With r²SCAN, we obtain for tetragonal BaCo2Si2 in I4/mmm an electrons per atom (filled shells, Ba 5p) of 6.0, a band centre from the Fermi level (filled shells, Ba 5p) of -13.55 eV, an electrons per atom (filled shells, Co 3d) of 8.1, a band centre from the Fermi level (filled shells, Co 3d) of -2.04 eV, an electrons per atom (filled shells, Si 3p) of 3.2 and a band centre from the Fermi level (filled shells, Si 3p) of -3.10 eV.
With r²SCAN, we obtain for Sr3Ga2TaO9 in P-3m1 an electrons per atom (filled shells, O 2p) of 5.0 and a band centre from the Fermi level (filled shells, O 2p) of -2.09 eV.
With r2SCAN+rVV10, we obtain for CrMo2Te4Se2 in R3m an electrons per atom (filled shells, Te 5p) of 4.0, a band centre from the Fermi level (filled shells, Te 5p) of -3.02 eV, an electrons per atom (filled shells, Se 4p) of 4.4 and a band centre from the Fermi level (filled shells, Se 4p) of -2.91 eV.
With r2SCAN+rVV10, we obtain for triclinic C7H9N3O2 in P-1 an electrons per atom (filled shells, C 2p) of 2.7, a band centre from the valence band top (filled shells, C 2p) of -5.14 eV, an electrons per atom (filled shells, H 1s) of 0.6, a band centre from the valence band top (filled shells, H 1s) of -6.33 eV, an electrons per atom (filled shells, O 2p) of 4.9 and a band centre from the valence band top (filled shells, O 2p) of -3.47 eV.